Simulation summary

MgSc2ZrO (P4/mmm)
functional: DFT-HSE06
atomic volume: 17.9 Å³/atom

LiBa4CuC2O10 (I-42m), -0.75% uniaxial strain along [100]
functional: PBEsol+DMFT
largest paramagnetic-state d-shell local moment at long times: 0.005 μB
maximum equal-time d-shell moment: 0.809 μB

ScSbSe3 (P21/m)
functional: DFT-PBEsol
remark: doubtful
static k value: 40.6

SrSiN2 (I-42d)
functional: RPA@r²SCAN
ΔEf: -1.26 eV atom⁻¹